Calculations on the (010) surface of Mo6Ag (Fmmm) (8.8 Å film) with GGA-PBEsol yield a surface energy of 2.69 J/m².

With GGA-PBEsol, we obtain for the (010) surface of Cd2Zn3Se2Te3 (Cm) (6.4 Å film) a surface energy of 0.35 J/m².

With PET-OMAD-S (machine-learned potential), we obtain for the (11-20) surface of Hg2Zn3Te5 (R3m) (4.4 Å film) a surface energy of 0.20 J/m².

Calculations on the (111) surface of Hf6Zr2N (Fm-3m) (15.4 Å film) with r2SCAN+SOC (remark: doubtful: it includes the strain energy of another functional's geometry) yield a surface energy of 1.89 J/m².

Calculations on the (010) surface of CoAsS (Pmn21) (9.1 Å film) with r2SCAN+SOC (remark: doubtful: it includes the strain energy of another functional's geometry) yield a surface energy of 1.88 J/m².

Calculations on the (101̄0) surface plane of La₃ZnIn₂ (P3̄m1) (film thickness 9.4 Å) with r2SCAN+SOC (remark: doubtful: it includes the strain energy of another functional's geometry) yield a surface energy of 0.85 J/m².

Calculations on the (110) surface plane of TiW₂Mn (F4̄3m) (film thickness 6.5 Å) with optB86b-vdW (remark: doubtful: it includes the strain energy of another functional's geometry) yield a surface energy of 3.26 J/m².

With r2SCAN+SOC, we obtain for the (010) surface plane of V₃W₃Mo (P1̄) (film thickness 12.6 Å) (remark: doubtful: it includes the strain energy of another functional's geometry) a surface energy of 3.58 J/m².

Calculations on the (100) surface of Pd8Au2Te (C2/m) (6.9 Å film) with HSE (remark: doubtful: it includes the strain energy of another functional's geometry) yield a surface energy of 1.39 J/m².

Calculations on the (010) surface plane of CdZnO₂ (Pna2₁) (film thickness 3.4 Å) with HSEsol (remark: doubtful: it includes the strain energy of another functional's geometry) yield a surface energy of 0.84 J/m².

Calculations on the (010) surface plane of CoCu₂Al (C2/m) (film thickness 6.7 Å) with r²SCAN yield a surface energy of 2.00 J/m².

With GGA-PBEsol, we obtain for the (100) surface plane of Zr₃GeO (Cmcm) (film thickness 3.5 Å) a surface energy of 1.86 J/m².

Calculations on the (110) surface plane of SrCaPtAu (F4̄3m) (film thickness 7.6 Å) with HSE (remark: doubtful: it includes the strain energy of another functional's geometry) yield a surface energy of 0.56 J/m².

With r2SCAN+rVV10, we obtain for the (110) surface of Cu2HfSe2Te (C2/m) (11.5 Å film) (remark: doubtful: it includes the strain energy of another functional's geometry) a surface energy of 0.70 J/m².

Calculations on the (010) surface plane of Pb₂CdSSe₂ (Imm2) (film thickness 8.9 Å) with r²SCAN yield a surface energy of 0.27 J/m².

Calculations on the (110) surface plane of Ir₅CoAl₄ (P4/mmm) (film thickness 6.3 Å) with HSE (remark: doubtful: it includes the strain energy of another functional's geometry) yield a surface energy of 2.51 J/m².

Calculations on the (001) surface plane of Sc₅TiIn₆ (Immm) (film thickness 6.6 Å) with GGA-PBEsol yield a surface energy of 1.11 J/m².

With MACE-MPA-0 (machine-learned potential), we obtain for the (100) surface plane of Cr₄Ru (I4/m) (film thickness 12.8 Å) a surface energy of 2.88 J/m².

With SevenNet-0 (machine-learned potential), we obtain for the (100) surface plane of SmPtSi (I4₁md) (film thickness 4.2 Å) a surface energy of 1.17 J/m².

Calculations on the (110) surface plane of Y₂V₂O₇ (C2/m) (film thickness 5.3 Å) with r2SCAN+D3(BJ) (remark: doubtful: it includes the strain energy of another functional's geometry) yield a surface energy of 1.26 J/m².

With HSE, we obtain for the (001) surface of YMoO3 (Pnma) (10.4 Å film) (remark: not the ground state) a surface energy of 1.54 J/m².

With HSE, we obtain for the (10-10) surface of Fe7GaAl4 (P-3m1) (3.5 Å film) (remark: doubtful: it includes the strain energy of another functional's geometry) a surface energy of 1.93 J/m².

Calculations on the (101̄0) surface plane of AlSiO₃ (P3̄1m) (film thickness 16.4 Å) with SevenNet-l3i5 (machine-learned potential) yield a surface energy of 1.23 J/m².

Calculations on the (001) surface of Zr4Al (I4/m) (8.5 Å film) with TM (remark: doubtful: it includes the strain energy of another functional's geometry) yield a surface energy of 1.83 J/m².